DFT results

| formula | space group | method | r2SCAN E_g w/ SOC [eV] |
|---|---|---|---|
| Sc2TeS2 | Immm, #71 | r²SCAN with spin–orbit coupling | 0.98 |
| In2Mo2O7(SeO3)2·H2O | C2/c, #15 | r²SCAN with spin–orbit coupling | 3.51 |
| K2C4O2S2·2H2O | P2_1/c, #14 | r²SCAN with spin–orbit coupling | 1.52 |
| Ba2NbO3N | Cmcm, #63 | r²SCAN with spin–orbit coupling | 0.98 |